DFT results

## m-HfO2, Y–Cu complex (Y_Hf–Cu_i), charge -1, spin 1/2, about C1 symmetry, nucleus: Hf with 7 O at 2.02 to 2.32 Å and 1 Cu at 2.57 Å, 2.57 Å from the atom with the most spin
hybrid DFT (HSE06) results
remark: hardly checked against measurements for such a metal; this charge is never the stable one; the orbital term is left out, and may be large; the isotropic part lacks core polarization
¹⁷⁷Hf isotropic hyperfine parameter a_iso: 28.5 MHz
¹⁷⁷Hf dipolar HFC A_dip (A∥ = A_iso + 2A_dip): 7.54 MHz